{"formula": "[Sr(OH)(H2O)7]⁺ cation in water", "case": "distorted square antiprismatic, singlet", "xc": "B3LYP-D4/C-PCM with no outer waters", "bond length R(Sr–OH) [Å]": 2.575, "shortest Sr–O(water) distance [Å]": 2.597, "longest Sr–water bond distance [Å]": 2.753}